First-principles data

Calculations on the (001) facet of orthorhombic In3Te (#62) (9.7 Å slab) with OFR2 yield a work function of 3.9 eV. Calculations on the (11-20) surface of YHfP2 (R-3m) (3.8 Å film) with HSE06 yield a work function of 3.3 eV. Calculations on the (001) facet of monoclinic TaNb2W8 (#12) (13.7 Å slab) with HSE06 yield a work function of 3.8 eV. Calculations on the (110) facet of L21 TiPd2In (6.7 Å slab) with HISS+SOC yield a work function of 4.4 eV.